Calculated properties

formula; space group; case; theory; site-averaged isomer shift δIS (rel. to NpAl₂) [mm/s]
Cs4LaNp3O12; I4/mmm; 237Np Mössbauer spectrum; r²SCAN; -48
SrMnNpO5; P-1; 237Np Mössbauer spectrum; r²SCAN; -58
Np₃RbCs₄O₁₂; I4/mmm; neptunium-237 Mössbauer spectra; r²SCAN; -60